SiGe (R-3m), -1% biaxial strain in the (11-20) plane
functional: MACE-MPA-0 (machine-learned potential)
lowest optical phonon at the zone centre (negative if imaginary): 82.76 cm⁻¹

double perovskite Cs2NaLuCl6
functional: PBEsol
lowest optical phonon at the zone centre (negative if imaginary): 12.45 cm⁻¹
mean electronic relative permittivity: 2.880
long-wavelength refractive index (mean over directions): 1.697
birefringence (extraordinary less ordinary index): 0.000

Sb2Se2Te (R3m), -2% biaxial strain in the (0001) plane
functional: PET-OMat-S+D3(BJ) (machine-learned potential)
lowest optical phonon at the zone centre (negative if imaginary): 48.30 cm⁻¹

Rh3AgB4 (Pmm2)
functional: PET-OMAD-S (machine-learned potential)
remark: doubtful: it relaxed to a cell whose proportions differ from the given one's by over 8%
lowest optical phonon at the zone centre (negative if imaginary): 126.7 cm⁻¹

K3TaO8 (I-42m), +1.5% biaxial strain in the (001) plane
functional: r2SCAN+D3(BJ)-ATM
lowest optical phonon at the zone centre (negative if imaginary): 44.94 cm⁻¹
mean electronic relative permittivity: 2.604
long-wavelength refractive index (mean over directions): 1.614
birefringence (extraordinary less ordinary index): 0.021

HfTiN2 (P4/mmm), +0.8% uniaxial strain along [110]
functional: PBE
lowest optical phonon at the zone centre (negative if imaginary): 198.3 cm⁻¹

SrRuS3 (Imma)
functional: MACE-MPA-0 (machine-learned potential)
remark: doubtful: it relaxed to a cell whose proportions differ from the given one's by over 8%
lowest optical phonon at the zone centre (negative if imaginary): -119.5 cm⁻¹

CuSbF4 (Cmmm)
functional: LDA
remark: doubtful
lowest optical phonon at the zone centre (negative if imaginary): -63.85 cm⁻¹

Ga2AlAs2Sb (P3m1)
functional: r2SCAN+rVV10
lowest optical phonon at the zone centre (negative if imaginary): 33.81 cm⁻¹

GaScN2 (P3m1)
functional: PBEsol
lowest optical phonon at the zone centre (negative if imaginary): 144.7 cm⁻¹
mean electronic relative permittivity: 6.602
long-wavelength refractive index (mean over directions): 2.570
birefringence (extraordinary less ordinary index): -0.038

fluorite TiO2 (Fm-3m), at 6 GPa
functional: r2SCAN
lowest optical phonon at the zone centre (negative if imaginary): 119.0 cm⁻¹
mean electronic relative permittivity: 8.729
long-wavelength refractive index (mean over directions): 2.954
birefringence (extraordinary less ordinary index): 0.000
measured: TiO2 (phase not stated) at ambient pressure: refractive index = 2.71 (average index); TiO2 (rutile, P42/mnm) at ambient pressure: electronic permittivity = 7 (single crystal, direction not clearly stated), size of the birefringence = 0.279 (single crystal, at 650 nm)

YHF2 (P4/mmm)
functional: PBE
remark: doubtful
lowest optical phonon at the zone centre (negative if imaginary): 86.38 cm⁻¹

Ga2PAs (Pmn21), +1% biaxial strain in the (001) plane
functional: MACE-MPA-0 (machine-learned potential)
lowest optical phonon at the zone centre (negative if imaginary): 76.10 cm⁻¹

CuAu-ordered InGaSb2 (P-4m2)
functional: PBEsol
lowest optical phonon at the zone centre (negative if imaginary): 41.80 cm⁻¹

beta-MoSi2
functional: LDA
lowest optical phonon at the zone centre (negative if imaginary): 199.7 cm⁻¹

MoSiC2 (P63mc)
functional: PBEsol
lowest optical phonon at the zone centre (negative if imaginary): 76.08 cm⁻¹

Li2HgSiTe4 (I-42m)
functional: MACE-MPA-0+D3(BJ) (machine-learned potential)
lowest optical phonon at the zone centre (negative if imaginary): 29.69 cm⁻¹

Ru3Ni (P-6m2), +3% biaxial strain in the (0001) plane, other dimensions held
functional: PET-OMat-S (machine-learned potential)
lowest optical phonon at the zone centre (negative if imaginary): 125.2 cm⁻¹

SnGeO4 (Cmmm), -1.2% uniaxial strain along [010]
functional: PET-OMat-S (machine-learned potential)
lowest optical phonon at the zone centre (negative if imaginary): 99.09 cm⁻¹

Nb5C6 (P63/mcm)
functional: PET-OMat-S (machine-learned potential)
lowest optical phonon at the zone centre (negative if imaginary): 118.0 cm⁻¹

δ-GaSe (P63mc)
functional: PBE+D3(BJ)
lowest optical phonon at the zone centre (negative if imaginary): 12.83 cm⁻¹

Ca2SbPO6 (Fm-3m)
functional: MACE-MPA-0 (machine-learned potential)
lowest optical phonon at the zone centre (negative if imaginary): -211.9 cm⁻¹

Hf4VN3 (P63/mmc)
functional: PET-OMat-S (machine-learned potential)
lowest optical phonon at the zone centre (negative if imaginary): 24.82 cm⁻¹

Ag2CoSn (Fm-3m)
functional: SevenNet-0 (machine-learned potential)
lowest optical phonon at the zone centre (negative if imaginary): 55.41 cm⁻¹